Computed values

rVV10 gives GeSb2SeTe3 (R3m) (remark: doubtful: it includes the strain energy of another functional's geometry) a formation enthalpy of 0.01 eV per atom.
r²SCAN predicts that VCuI₂F (P2/m) has a formation enthalpy of -1.07 eV per atom.
PBEsol predicts that Sc4HfGeSi2O14 (Cm) has a formation enthalpy of -3.16 eV per atom.
MACE-MPA-0 (machine-learned potential) gives SrPdCdGa₂ (P4/nmm) a formation enthalpy of -0.55 eV per atom.
LAK gives Ru2NiSi6 (P-3m1) (remark: doubtful: it includes the strain energy of another functional's geometry) a formation enthalpy of -0.19 eV per atom.
SevenNet-0 (machine-learned potential) gives CaF2 (Pnma) a formation enthalpy of -3.86 eV per atom. As measured, CaF2 (fluorite, Fm-3m) has a formation enthalpy of -1219.6 kJ/mol, or -4.2134 eV/atom (298 K).
revTPSS predicts that VWC₂ (Pmm2) has a formation enthalpy of -0.21 eV per atom.
PBEsol gives Au₆CSi₂ (P6̄2m) a formation enthalpy of 0.55 eV per atom.
rev-vdW-DF2 predicts that Zr3Nb2N5 (R-3m) (remark: doubtful: it includes the strain energy of another functional's geometry) has a formation enthalpy of -1.71 eV per atom.
r²SCAN predicts that ordered Mg₀.₅Zn₀.₅O (P3m1) has a formation enthalpy of -2.25 eV per atom.
PBE+U gives SrCo₂Sn₂O₈ (P1) a formation enthalpy of -1.82 eV per atom.
PBE gives Ga₂GeSiO₇ (Cm) (remark: doubtful: it includes the strain energy of another functional's geometry) a formation enthalpy of -1.92 eV per atom.
rev-vdW-DF2 predicts that CoVTe₄ (P6̄m2) has a formation enthalpy of -0.19 eV per atom.
PET-OMat-S (machine-learned potential) gives CuPt-ordered InP₀.₅As₀.₅ a formation enthalpy of -0.22 eV per atom.
r2SCAN+rVV10 gives MoSn₄S₁₀ (P3̄m1) (remark: doubtful: it includes the strain energy of another functional's geometry) a formation enthalpy of -0.56 eV per atom.
PET-MAD-S 1.6+D3(BJ) (machine-learned potential) predicts that In3GaSe4 (P3m1) has a formation enthalpy of -0.66 eV per atom.